{"formula": "Sn2PbSi", "sg": "P3m1", "xc": "PET-MAD-S 1.6 (machine-learned potential)", "elastic constant C44 [GPa]": 15.55, "Poisson's ratio (Hill average)": 0.319, "longitudinal speed of sound in a polycrystal [km/s]": 3.347, "transverse speed of sound in a polycrystal [km/s]": 1.726, "elastic Debye temperature [K]": 180.0}